Simulation summary

According to HSE06 hybrid DFT, N on O's site with added F near the interface of amorphous SiO2 on amorphous InGaZnO4 (model 2) (3.5 Å into the amorphous InGaZnO4 from interface 1) (remark: one site in one model; its depth differs with its charge) has a maximum Hirshfeld spin moment on a single atom (N), charge state -1 of 0.77 μ_B.